rev-vdW-DF2//r2SCAN+rVV10 predicts that (1-ethyl-1,4-cyclohexadiene)(ethylbenzene)ruthenium adsorbed on a full inhibitor layer of butylphosphonic acid (bound by BuPO3H2 + OH* → PC4H10O3* + H2O; 3.4 per nm²) on amorphous SiO₂ film surface with an areal OH density of 4.1/nm² (supercell area of 1.45 nm²) (remark: not checked against measurements; one patch of a glass that a learned potential made; the slab has a lower form) has a ΔE_ads for the molecularly adsorbed state (negative = stable) of -0.87 eV.
r2SCAN+rVV10 gives tetrakis(tert-butoxo)hafnium adsorbed on a full inhibitor layer of acetic acid (bound by AcOH → C2H3O2* + ½ H2; 7.4 per nm²) on bare W(110) slab (supercell area of 1.48 nm²) (remark: not checked against measurements) a ΔE_ads for the molecularly adsorbed state (negative = stable) of -0.75 eV.
optB88-vdW//r2SCAN+rVV10 predicts that bis(cyclopentadienyl)ruthenium adsorbed on H-terminated Si(100)-(2×1), one H per surface dimer atom (supercell area of 1.18 nm²) (remark: not checked against measurements) has a ΔE_ads for the molecularly adsorbed state (negative = stable) of -0.69 eV.
ωB97M-V//r2SCAN+rVV10 gives tricarbonyl(trimethylenemethane)ruthenium adsorbed on a full inhibitor layer of HCOOH (bound by HCOOH + NH2* → CHO2* + NH3; 4.3 per nm²), less one molecule per cell, on amorphous Si₃N₄ with 4.3 NH₂ and 4.3 NH per 100 Å² of surface (supercell area of 1.16 nm²) (remark: not checked against measurements; one patch of a glass that a learned potential made; the slab has a lower form) a ΔE_ads for the molecularly adsorbed state (negative = stable) of -0.68 eV.